Computed values

Compound & Symmetry & Case & Functional & Remark & Result \\
\hline
an adatom of N on free-standing monolayer GaSe & - & - & dielectric-dependent range-separated hybrid r2SCAN & - & favoured charge state q for E$_F$ in the middle of the gap 0.00 e; largest stable q (signed) 1 e; q$_{min}$ (stable charge states) -1 e \\
gaseous Te(SMe)2 & - & name: bis(methanethiolato)tellurium & G0W0@ωB97X-D3(BJ)//ωB97X-D3(BJ) & - & IE of occupied level 1, numbered from the top with degenerate levels merged 8.2 eV \\
Mo(CO)6 on the fully Si–H terminated 4H-SiC(0001) surface & - & intact molecule, surface coverage 1.02 nm^-2 & RPBE-D3//r2SCAN+rVV10 & not checked against measurements & E$_{ads}$ (negative for stable adsorption) -0.34 eV \\
wurtzite gallium nitride & P6$_3$mc & nearest-neighbor Be$_{\mathrm{Ga}}$–P$_{\mathrm{N}}$ pair, charge +1, C1 symmetry, local vibrational mode: the 8th highest of 8, mostly of atoms other than the defect's Be, in a phonon gap & DFT (r2SCAN) & - & mode kinetic energy fraction on N at 1.73 Å from the defect's Be 0.25; fraction of the mode's kinetic energy on a P atom 2.14 Å from the defect's Be atom 0.23; squared amplitude of the normalized mass-weighted eigenvector on a nearby Ga atom (larger value of 2 such atoms) 0.12; mode kinetic energy fraction on the smaller contributor of 2 nearby Ga atoms 0.12; mode kinetic energy fraction on the defect Be 0.08 \\